DFT results

- ScAlTe$_{2}$H$_{2}$ (space group Pmm2, orthorhombic), at 8 GPa: GGA-PBE (remark: doubtful: it relaxed to a cell whose proportions differ from the given one's by over 8%) volume 15.9 Å³ per atom
- TiMoSSe$_{3}$ (space group P3m1, trigonal), -1% (0001) biaxial strain: GFN1-xTB (tight binding) (remark: doubtful: it relaxed to a cell whose proportions differ from the given one's by over 8%) volume 18.9 Å³ per atom